We ran r²SCAN on monoclinic intermetallic Hf4Mn2FeCo5 (C2/m, no. 12) (remark: doubtful) and found that its V/N is 14.2 A^3/atom.
We ran HSEsol on LaY2B6 (R-3m) and found that its V/N is 12.5 A^3/atom.
When arsenic substituting for tin in hexagonal intermetallic Ti5Sn3 (P63/mcm, no. 193) (16.7% As substitution) is calculated with r²SCAN, the length of lattice vector a is 7.972 angstrom, the lattice parameter c is 5.387 angstrom, the ⟨dNN⟩ (dopant site, 11-fold coordination) is 2.828 angstrom and the relative change in mean atomic volume is -2.786 %.
We ran PBEsol+DMFT on tetragonal intermetallic Ni2Pd4AgBi (P4/mmm, no. 123) and found that its maximum PM-phase persistent d-shell moment is 0.750 μB, its largest instantaneous d-electron local moment is 1.039 μB and its quasiparticle mass enhancement is 5.472.
We ran PBEsol on the (100) surface of orthorhombic Rh2O3 (rhodium oxide) (Pbcn, no. 60) (film thickness 7.2 Å) and found that its VBM depth below vacuum is 4.69 eV.
When the (10-10) surface of hexagonal Cd3S2Se (P63mc, no. 186) (film thickness 10.9 Å) is calculated with LDA, the EA is 4.84 eV.
When cubic intermetallic TaMn4Ru (F-43m, no. 216) is calculated with LDA (remark: doubtful: the average over energy may be far from the value at the Fermi level itself, and can even change the other way), the DOS within ~0.4 eV of EF is 1.218 states/eV per atom.
We ran r²SCAN on a neutral vacancy on the tantalum sublattice in rhombohedral KLi6TaO6 (potassium lithium tantalum oxide) (R-3m, no. 166) (periodic cell with 56 atoms) and found that its calculated widest gap in the density of states around EF is 3.703 eV and its calculated HOMO-LUMO energy gap ΔEHL is 0.720 eV.
When tetragonal MgBeSnPbP4 (I-4, no. 82) is calculated with HSE06, the heat of formation is -0.20 eV per atom.
We ran r²SCAN on a neutral vacancy on the sulfur sublattice (site 3 of 3) in monoclinic Ge6S3SeTe2 (Pm, no. 6) (periodic cell with 24 atoms) and found that its calculated widest gap in the density of states around EF is 0.278 eV and its calculated HOMO-LUMO energy gap ΔEHL is 0.278 eV.
When monoclinic AgSnSiGeTe4 (P2/m, no. 10) is calculated with SevenNet-l3i5 (machine-learned potential), the V/N is 27.3 A^3/atom.
We ran BEEF-vdW on a (001)-oriented slab of intermetallic ScPdIn2 (around 11 Å in thickness, indices relative to the ordered structure's axes, outermost In exchanged for Mg) and found that its DOS within ~0.2 eV of EF is 0.695 states/eV per atom.